Compound, Symmetry, System, Functional, Result
Fe₁₀Pd₁₇Al₃, "C2, monoclinic", "(100) slab, slab: large", "BEEF-vdW, on RPBE's structures", adsorption energy ΔE_O calculated with the BEEF-vdW functional 0.50 eV
BaZrN₂, "P4/nmm, tetragonal", (001) slab, r2SCAN, ionization energy 2.21 eV